Computed values

Ba2Cu3AgO4 [C2/m] was studied in r2SCAN, where its directional harmonic mean hole mass ⟨1/mh*⟩⁻¹ equals 1.052 m₀ and its energy relative to the composition-weighted average of BaAg₂O₂ and BaCu₂O₂ in their I41/amd forms equals -3.384 meV/atom.
A two-dimensional (2D) nanosheet of trigonal CuI [P-3m1, #164] (3 layers) was studied in LDA, where its directional harmonic mean hole mass ⟨1/mh*⟩⁻¹ equals 0.536 m₀.